DFT results

Within ωB97M-V/SMD//B3LYP-D4, the reaction in which H₂O₂ oxidizes the Si-Si bond of the silicon model cluster SiF₃-SiH₃ in water (3 further explicit waters, etchant at 1 mol/L, multistep oxidation) (remark: this method missed its lab check) is found to have an electronic energy ΔE of the product complex referenced to the free reactants of -590.6 kJ/mol.
the hydrolysis of the Si–N linkage of the Si(NH₂)₂-NH moiety in a ring-shaped silicon nitride model cluster, Si(NH₂)₂NH(SiH₂NH)₂, in water with H₃O⁺ acting as the acid (3 further explicit waters, etchant at 1 mol/L, associative path) was studied in ωB97M-V/SMD//B3LYP-D4 (remark: this method missed its lab check), where its electronic energy ΔE of the product complex referenced to the free reactants equals -202.1 kJ/mol.
Within ωB97M-V/SMD//B3LYP-D4, HF₂⁻-mediated Si–O cleavage of Si(OH)₃-OGe(OH)₃, a cluster model of oxidized SiGe, in aqueous solution (3 further explicit waters, etchant at 1 mol/L, associative path) (remark: this method missed its lab check) is found to have an electronic energy ΔE of the product complex referenced to the free reactants of -86.4 kJ/mol.
Within ωB97M-V/SMD//B3LYP-D4, Si–Ge bond cleavage in Si(GeH₃)(OH)₂-GeH₃ (SiGe cluster model) by HO₂⁻ in aqueous solution with the anion's O–O bond left intact (3 further explicit waters, etchant at 1 mol/L, associative path) (remark: this method missed its lab check) is found to have an electronic energy ΔE of the product complex referenced to the free reactants of -149.3 kJ/mol.
Within ωB97M-V/SMD//B3LYP-D4, HF/AcOH-induced Si–O scission in Si(OSiH₃)₃-OH (a cluster mimicking SiO₂) in aqueous medium (3 further explicit waters, etchant at 1 mol/L, its parts already together, associative path) (remark: this method missed its lab check) is found to have an electronic energy ΔE of the product complex referenced to the free reactants of -58.0 kJ/mol.
Within ωB97M-V/SMD//B3LYP-D4, the breaking of the silicon-silicon bond in Si(OH)₃-SiH₃ (a molecular model of silicon) by NH₃ under aqueous conditions (3 further explicit waters, etchant at 1 mol/L, associative path) (remark: this method missed its lab check) is found to have an electronic energy ΔE of the product complex referenced to the free reactants of -140.4 kJ/mol.
Within ωB97M-V/SMD//B3LYP-D4, the aqueous cleavage of the Si-H bond of Si(SiH3)3-H (a cluster model of silicon) by OH⁻ with N(CH3)4⁺ (3 further explicit waters, etchant at 1 mol/L, its parts already together, associative path) (remark: this method missed its lab check) is found to have an electronic energy ΔE of the product complex referenced to the free reactants of -92.0 kJ/mol.
Within ωB97M-V/SMD//B3LYP-D4, HF/AcOH-induced Si–Ge scission in SiH₂(GeH₃)-GeH₃ (a cluster mimicking SiGe) in aqueous medium (3 further explicit waters, etchant at 1 mol/L, its parts already together, associative path) (remark: this method missed its lab check) is found to have an electronic energy ΔE of the product complex referenced to the free reactants of -87.9 kJ/mol.
Within ωB97M-V/SMD//B3LYP-D4, the aqueous cleavage of the Y-O bond of Y(OH)2(H2O)-OSi(OH)3 (a cluster model of a silicate of Y) by HF with H3O⁺ (3 further explicit waters, etchant at 1 mol/L, its parts already together, a path on which the metal first binds the new group) (remark: this method missed its lab check; includes the metal's uptake of water; the metal may hold too few waters; forms with a further bridge, which can be much lower, were left out) is found to have an electronic energy ΔE of the product complex referenced to the free reactants of -222.4 kJ/mol.
Si–Sn bond cleavage in Si(OH)₃-SnH₃ (a cluster model of SiGeSn) by F⁻ in aqueous solution (3 further explicit waters, etchant at 1 mol/L, associative path) was studied in ωB97M-V/SMD//B3LYP-D4 (remark: this method missed its lab check), where its electronic energy ΔE of the product complex referenced to the free reactants equals -129.9 kJ/mol.
the aqueous cleavage of the Si-O bond of Si(OSiH3)2F-OSiH3 (a cluster model of SiO2) by water (helped by ethylenediamine) (3 further explicit waters, etchant at 1 mol/L, associative path) was studied in ωB97M-V/SMD//B3LYP-D4 (remark: this method missed its lab check), where its electronic energy ΔE of the product complex referenced to the free reactants equals -61.9 kJ/mol.
Within ωB97M-V/SMD//B3LYP-D4, the Si–H cleavage reaction of Si(OH)F₂-H with HF₂⁻ in water (3 further explicit waters, etchant at 1 mol/L, associative path) (remark: this method missed its lab check) is found to have an electronic energy ΔE of the product complex referenced to the free reactants of -152.4 kJ/mol.